1. InAu$_4$Si (P$\bar{1}$), neutral missing Au atom (site 4 of 4), 36-atom cell: AM05 DOS within ~0.4 eV of E$_F$ 0.314 states/eV per atom
2. Sc2Zr3C4 (C2/m), Nb substituting for Zr (6-fold site), 1 in 9: DFT-r2SCAN DOS within ~0.4 eV of E$_F$ 0.327 states/eV per atom